Calculated properties

1. CaO$_2$ (calcium dioxide) (C2/c): r²SCAN u$_{rms}$(Ca) along a at 298 K 0.080 Å, rms displacement u$_{rms}$ of Ca along [010] at T = 298 K 0.077 Å, rms vibrational amplitude of calcium in the c direction at 298 K 0.079 Å, u$_{rms}$(O) along a at 298 K 0.090 Å, rms displacement u$_{rms}$ of O along [010] at T = 298 K 0.090 Å, rms vibrational amplitude of oxygen in the c direction at 298 K 0.086 Å
2. VScLa$_2$O$_6$ (P2$_1$/c): r2SCAN+U (remark: without LO-TO splitting) highest optical phonon frequency at Γ 689 cm-1
3. YInB$_2$O$_6$ (R$\bar{3}$): r²SCAN vibrational contribution to the free energy at 50 K 95 meV/atom, vibrational contribution to the free energy at 100 K 94 meV/atom, vibrational contribution to the free energy at 200 K 87 meV/atom, vibrational contribution to the free energy at 298 K 73 meV/atom, vibrational contribution to the free energy at 600 K 1 meV/atom, vibrational contribution to the free energy at 1000 K -146 meV/atom
4. Ba2Zr6BCl17 (I4/m): HSE electronic dielectric constant 4.18, refractive index 2.04, birefringence 0.052, reflectivity below the band gap 0.118, electronic part of the polarisability (α$_{el}$) 79.0 Å³ per formula unit
5. CuGeIrS$_4$ (Imma), electron carriers: r2SCAN + SOC (remark: The undoped crystal's own electrons and holes change the coefficient by 10 μV/K or more up to 10¹⁸ per cm³ at 900 K, and the second set's often at heavier doping and lower temperature too. Those values hang on the gap, and on giving electrons and holes the same relaxation time. r2SCAN usually makes a gap too narrow. HSE06 gives these bands a gap of 1.37 eV) S (300 K, doping 1e+18 cm⁻³) -408 μV/K, S (300 K, doping 1e+19 cm⁻³) -219 μV/K, S (300 K, doping 1e+20 cm⁻³) -85 μV/K, S (300 K, doping 1e+21 cm⁻³) -30 μV/K
6. La4N2Te3 (C2/m): r2SCAN+rVV10 centroid of the La-projected phonon DOS 117 cm-1, centroid of the N-projected phonon DOS 396 cm-1, centroid of the Te-projected phonon DOS 91 cm-1
7. RbNdTe2 (R-3m): HSE undoped conductivity σ divided by scattering time τ at 900 K 8e-05 ×10¹⁸ per Ω m s
8. Ba3Si6O12N2 (P-3), electrons: r2SCAN + SOC highest power factor normalised by the relaxation time at room temperature 2.9 ×10¹⁰ W/(m K² s), highest power factor normalised by the relaxation time at 600 K 7.8 ×10¹⁰ W/(m K² s), highest power factor normalised by the relaxation time at 900 K 13 ×10¹⁰ W/(m K² s)